Simulation summary

1. PtS [P4₂/mmc], +1.5% [001]/[100] shear strain: DFT (PBEsol) calculated Eg^dir 0.521 eV; vs experimental value: unstrained PtS (P42/mmc): optical gap 0.8 eV (298 K)
2. Al₃P₂Sb [I-4m2], (001) in-plane biaxial strain of +1%: HSEsol calculated Eg^dir 1.810 eV
3. Ga₂Al₄AsSb₅ [P3m1]: HSE06 hybrid DFT calculated Eg^dir 0.923 eV, hole effective mass mh* harmonically averaged over directions 0.165 mₑ
4. MgCdGe₂P₄ [I-4], cell parameters taken from MgCdSi₂P₄: HSE06 hybrid DFT calculated Eg^dir 1.962 eV
5. HfPb₂GeO₈ [Cmm2], cell parameters taken from HfSn₂GeO₈: DSH calculated Eg^dir 3.556 eV
6. CdZn2Te3 [Cc], +1.5% biaxial strain in the (001) plane, other dimensions held: DD-RSH-CAM calculated Eg^dir 2.062 eV
7. Bi3S3O2 [I4/mmm], +2.4% biaxial strain in the (001) plane, other dimensions held: DSH calculated Eg^dir 0.904 eV
8. AuAlS₂ [I-42d]: HSE06 hybrid DFT calculated Eg^dir 1.928 eV
9. B3N2As [I-4m2], +2.25% uniaxial strain along [110], other dimensions held: DD-r²SCANH calculated Eg^dir 2.117 eV
10. H₂HgNCl [Pmma], [010] axis strained uniaxially by -1%: HSE06+D3 calculated Eg^dir 3.969 eV
11. matlockite-type BaFCl [P4/nmm], +1.2% shear strain between [001] and [110]: HSE06 hybrid DFT calculated Eg^dir 6.822 eV, E(ε) − E(0) 0.208 meV per atom, shear stress σs 0.235 GPa
12. LiAcPb2Se4 [I4/mmm]: r2SCAN meta-GGA calculated Eg^dir 1.071 eV